Simulation summary

Crystal; Symmetry; Theory; Result
R-niobium pentoxide; C2/m, No. 12; r2SCAN; "root-mean-square displacement of Nb along one axis at 0 K 0.032 Å; root-mean-square displacement of O along one axis at 0 K 0.060 Å"
Ba4Ir6O19; I23; r2SCAN; "root-mean-square displacement of Ba along one axis at 0 K 0.038 Å; root-mean-square displacement of Ir along one axis at 0 K 0.025 Å; root-mean-square displacement of O along one axis at 0 K 0.055 Å"
CdSeO4; Pmn21; r2SCAN; "root-mean-square displacement of Cd along one axis at 0 K 0.043 Å; root-mean-square displacement of Se along one axis at 0 K 0.038 Å; root-mean-square displacement of O along one axis at 0 K 0.065 Å"
AgAlSnSe4; I-4, No. 82; r2SCAN+rVV10; "root-mean-square displacement of Ag along one axis at 0 K 0.053 Å; root-mean-square displacement of Al along one axis at 0 K 0.055 Å; root-mean-square displacement of Sn along one axis at 0 K 0.040 Å; root-mean-square displacement of Se along one axis at 0 K 0.047 Å"
PtSi3P2; P1, No. 1; r2SCAN; "root-mean-square displacement of Pt along one axis at 0 K 0.027 Å; root-mean-square displacement of Si along one axis at 0 K 0.045 Å; root-mean-square displacement of P along one axis at 0 K 0.044 Å"
NaGeTaO5; C2/c, No. 15; r2SCAN; "root-mean-square displacement of Na along one axis at 0 K 0.076 Å; root-mean-square displacement of Ge along one axis at 0 K 0.035 Å; root-mean-square displacement of Ta along one axis at 0 K 0.029 Å; root-mean-square displacement of O along one axis at 0 K 0.058 Å"
CsReF6; R-3, No. 148; r2SCAN; "root-mean-square displacement of Cs along one axis at 0 K 0.052 Å; root-mean-square displacement of Re along one axis at 0 K 0.041 Å; root-mean-square displacement of F along one axis at 0 K 0.081 Å"
Mg(IO3)2; P21; r2SCAN; "root-mean-square displacement of Mg along one axis at 0 K 0.053 Å; root-mean-square displacement of I along one axis at 0 K 0.035 Å; root-mean-square displacement of O along one axis at 0 K 0.064 Å"
AgGeF6; P-1, No. 2; r2SCAN; "root-mean-square displacement of Ag along one axis at 0 K 0.041 Å; root-mean-square displacement of Ge along one axis at 0 K 0.039 Å; root-mean-square displacement of F along one axis at 0 K 0.066 Å"
KH3PO3F; P2_1/c, No. 14; r2SCAN; "root-mean-square displacement of K along one axis at 0 K 0.066 Å; root-mean-square displacement of H along one axis at 0 K 0.133 Å; root-mean-square displacement of P along one axis at 0 K 0.057 Å; root-mean-square displacement of O along one axis at 0 K 0.075 Å; root-mean-square displacement of F along one axis at 0 K 0.088 Å"
Ag2BeGeS4; I-4, No. 82; r2SCAN; "root-mean-square displacement of Ag along one axis at 0 K 0.053 Å; root-mean-square displacement of Be along one axis at 0 K 0.070 Å; root-mean-square displacement of Ge along one axis at 0 K 0.041 Å; root-mean-square displacement of S along one axis at 0 K 0.052 Å"
CaMnTeO6; P312; r2SCAN+U; "root-mean-square displacement of Ca along one axis at 0 K 0.048 Å; root-mean-square displacement of Mn along one axis at 0 K 0.035 Å; root-mean-square displacement of Te along one axis at 0 K 0.029 Å; root-mean-square displacement of O along one axis at 0 K 0.054 Å"
Zn3Al2Te6; R3; r2SCAN+rVV10; "root-mean-square displacement of Zn along one axis at 0 K 0.051 Å; root-mean-square displacement of Al along one axis at 0 K 0.055 Å; root-mean-square displacement of Te along one axis at 0 K 0.041 Å"
SrRuOsO6; P312, No. 149; r2SCAN; "root-mean-square displacement of Sr along one axis at 0 K 0.042 Å; root-mean-square displacement of Ru along one axis at 0 K 0.032 Å; root-mean-square displacement of Os along one axis at 0 K 0.028 Å; root-mean-square displacement of O along one axis at 0 K 0.056 Å"
strontium nickelate; Pm-3m, No. 221; r2SCAN+U; "root-mean-square displacement of Sr along one axis at 0 K 0.040 Å; root-mean-square displacement of Ni along one axis at 0 K 0.037 Å; root-mean-square displacement of O along one axis at 0 K 0.070 Å"
zinc selenide; R3m, No. 160; r2SCAN; "root-mean-square displacement of Zn along one axis at 0 K 0.048 Å; root-mean-square displacement of Se along one axis at 0 K 0.042 Å"